At the ωB97X-D3(BJ) level, gaseous LaCl3(thf)⁺ (doublet, cation of: trichloro(tetrahydrofuran)lanthanum) shows a widest angle at lanthanum between La–Cl and La–O bonds of 125 °.